| crystal | symmetry | theory | result |
|---|---|---|---|
| Rb2TbHoTe4 | P2/m | r²SCAN+rVV10 | n(Rb 4p) per atom summed over filled states 6.0; band center ε_4p − E_VBM of occupied Rb states -11.22 eV; n(Tb 5d) per atom summed over filled states 1.8; n(Ho 5d) per atom summed over filled states 1.8; n(Te 5s) per atom summed over filled states 1.7; band center ε_5s − E_VBM of occupied Te states -10.09 eV |
| Hg3S2ICl | C2/m | r²SCAN+rVV10 | n(Cl 3p) per atom summed over filled states 5.7; band center ε_3p − E_VBM of occupied Cl states -1.86 eV |
| Sr2Ir4Sn3Ge | P-4m2 | r²SCAN | n(Ge 4s) per atom summed over filled states 1.5; Ge 4s-band center vs. E_F (occupied states) -8.90 eV; n(Ge 4p) per atom summed over filled states 2.8; Ge 4p-band center vs. E_F (occupied states) -3.61 eV |
| BaSr7Ca5 | Imm2 | r²SCAN | n(Ba 5p) per atom summed over filled states 6.0; Ba 5p-band center vs. E_F (occupied states) -15.09 eV |
| SrRh4As12 | Im-3 | r²SCAN | n(Rh 4d) per atom summed over filled states 8.2; Rh 4d-band center vs. E_F (occupied states) -3.88 eV; n(As 4s) per atom summed over filled states 1.7; As 4s-band center vs. E_F (occupied states) -11.95 eV; n(As 4p) per atom summed over filled states 3.4; As 4p-band center vs. E_F (occupied states) -4.49 eV |
| Cm6IrCl11 | C2/m | r²SCAN+rVV10 | n(Cl 3p) per atom summed over filled states 5.3; band center ε_3p − E_VBM of occupied Cl states -5.59 eV |
| tetraphosphorus trisulfide diiodide (P4S3I2) | I-42d | r²SCAN+rVV10 | n(P 3p) per atom summed over filled states 3.1; n(S 3p) per atom summed over filled states 4.3; n(I 5p) per atom summed over filled states 5.1; band center ε_5p − E_VBM of occupied I states -1.70 eV |
| RbTlPSe4 | P21/m | r²SCAN+rVV10 | n(Rb 4p) per atom summed over filled states 6.0; Rb 4p-band center vs. E_F (occupied states) -10.00 eV; n(Tl 6s) per atom summed over filled states 1.9; Tl 6s-band center vs. E_F (occupied states) -4.22 eV; n(Tl 6p) per atom summed over filled states 1.0; n(P 3p) per atom summed over filled states 3.0 |
| Hf2V2GeSi | P4mm | r²SCAN | n(Ge 4p) per atom summed over filled states 3.2; Ge 4p-band center vs. E_F (occupied states) -3.28 eV; n(Si 3p) per atom summed over filled states 3.1; Si 3p-band center vs. E_F (occupied states) -3.23 eV |
| HfCo5 | P6/mmm | r²SCAN | n(Hf 5d) per atom summed over filled states 3.2; Hf 5d-band center vs. E_F (occupied states) -2.89 eV; n(Co 3d) per atom summed over filled states 7.8; Co 3d-band center vs. E_F (occupied states) -2.90 eV |
| PdAu3In3Sn3 | P3m1 | r²SCAN | n(In 5p) per atom summed over filled states 1.9; In 5p-band center vs. E_F (occupied states) -3.81 eV; n(Sn 5s) per atom summed over filled states 1.6; Sn 5s-band center vs. E_F (occupied states) -7.12 eV; n(Sn 5p) per atom summed over filled states 2.6; Sn 5p-band center vs. E_F (occupied states) -3.34 eV |
| Nb14VRu | P4/mmm | r²SCAN | n(Nb 4d) per atom summed over filled states 4.2; Nb 4d-band center vs. E_F (occupied states) -1.76 eV; n(V 3d) per atom summed over filled states 3.7; V 3d-band center vs. E_F (occupied states) -1.39 eV; n(Ru 4d) per atom summed over filled states 7.2; Ru 4d-band center vs. E_F (occupied states) -2.63 eV |
| K8As2Te | Immm | r²SCAN+rVV10 | n(K 3p) per atom summed over filled states 6.0; band center ε_3p − E_VBM of occupied K states -14.92 eV; n(As 4s) per atom summed over filled states 1.8; band center ε_4s − E_VBM of occupied As states -8.41 eV; n(As 4p) per atom summed over filled states 4.8; band center ε_4p − E_VBM of occupied As states -0.32 eV |
| C9H9N3O6RbS2V | P-1 | r²SCAN+rVV10 | n(S 3p) per atom summed over filled states 4.1; band center ε_3p − E_VBM of occupied S states -2.57 eV |
| Ti3NbSn2C2 | P3m1 | r²SCAN | n(Ti 3d) per atom summed over filled states 2.9; Ti 3d-band center vs. E_F (occupied states) -2.67 eV; n(Nb 4d) per atom summed over filled states 4.2; Nb 4d-band center vs. E_F (occupied states) -3.22 eV; n(Sn 5s) per atom summed over filled states 1.4; Sn 5s-band center vs. E_F (occupied states) -7.93 eV |
| Y2CoGe4 | Amm2 | r²SCAN | n(Y 4d) per atom summed over filled states 2.2; Y 4d-band center vs. E_F (occupied states) -2.66 eV; n(Co 3d) per atom summed over filled states 8.0; Co 3d-band center vs. E_F (occupied states) -1.83 eV; n(Ge 4s) per atom summed over filled states 1.4; Ge 4s-band center vs. E_F (occupied states) -8.75 eV |
| Sr4ZnN | C2/m | r²SCAN+rVV10 | n(Zn 3d) per atom summed over filled states 10; Zn 3d-band center vs. E_F (occupied states) -7.27 eV; n(N 2p) per atom summed over filled states 4.9; N 2p-band center vs. E_F (occupied states) -2.04 eV |
| RbBaCoH6 | F-43m | r²SCAN | n(H 1s) per atom summed over filled states 1.4; band center ε_1s − E_VBM of occupied H states -2.36 eV |
| Sr(AsF6)(BF4) | Pnma | r²SCAN | n(B 2p) per atom summed over filled states 0.8; band center ε_2p − E_VBM of occupied B states -4.22 eV; n(As 4s) per atom summed over filled states 0.6; band center ε_4s − E_VBM of occupied As states -8.70 eV; n(As 4p) per atom summed over filled states 0.9; band center ε_4p − E_VBM of occupied As states -4.95 eV |
| Tl2ZnGeTe4 | I-42m | r²SCAN+rVV10 | n(Tl 6s) per atom summed over filled states 1.9; band center ε_6s − E_VBM of occupied Tl states -4.94 eV; n(Tl 6p) per atom summed over filled states 1.2; n(Zn 3d) per atom summed over filled states 10; band center ε_3d − E_VBM of occupied Zn states -6.93 eV; n(Ge 4s) per atom summed over filled states 1.4 |
| NiGa2MoO6 | C2/c | r²SCAN+U | n(Ni 3d) per atom summed over filled states 8.2; band center ε_3d − E_VBM of occupied Ni states -3.06 eV; n(Ga 4s) per atom summed over filled states 0.5; band center ε_4s − E_VBM of occupied Ga states -6.92 eV; n(Ga 4p) per atom summed over filled states 0.7; band center ε_4p − E_VBM of occupied Ga states -4.85 eV |
| La4CoIr | Cmmm | r²SCAN | n(Ir 5d) per atom summed over filled states 8.0; Ir 5d-band center vs. E_F (occupied states) -2.98 eV |
| CaCo3V4O12 | P1 | r²SCAN+U | n(Co 3d) per atom summed over filled states 7.2; band center ε_3d − E_VBM of occupied Co states -3.61 eV; n(V 3d) per atom summed over filled states 2.9; band center ε_3d − E_VBM of occupied V states -3.78 eV; n(O 2p) per atom summed over filled states 5.0; band center ε_2p − E_VBM of occupied O states -4.15 eV |
| SnCl4·3H2O | P21/c | r²SCAN+rVV10 | n(Sn 5s) per atom summed over filled states 0.9; band center ε_5s − E_VBM of occupied Sn states -7.67 eV; n(Sn 5p) per atom summed over filled states 1.1; band center ε_5p − E_VBM of occupied Sn states -3.30 eV; n(O 2p) per atom summed over filled states 5.0; band center ε_2p − E_VBM of occupied O states -4.27 eV |